Simulation summary

| crystal | case | theory | remark | C_Q(¹⁷O) [MHz] |
|---|---|---|---|---|
| non-crystalline InGaZnO4 | O atom (bonded to 1 In, 1 Ga and 1 Zn; 2.72 Å from the defect) at an O vacancy (charge +2; the missing O was bonded to 2 In, 1 Ga and 1 Zn; nearest metals Zn at 2.5 Å, In at 2.5 Å, Ga at 2.7 Å, In at 2.8 Å and Zn at 3.1 Å) | HSE06 on r2SCAN geometries | such values missed their lab check; a learned potential made the glass | 5.16 |